Computed values

DFT-r2SCAN gives TiBaN2 (I-42d, tetragonal) (10 GPa) (remark: without LO-TO splitting) a highest phonon wavenumber at q = 0 (without LO–TO splitting) of 900 cm-1.
DFT-r2SCAN gives Al2GaSb3 (I-4m2, tetragonal) (1.5 GPa) (remark: without LO-TO splitting) a highest phonon wavenumber at q = 0 (without LO–TO splitting) of 349 cm-1.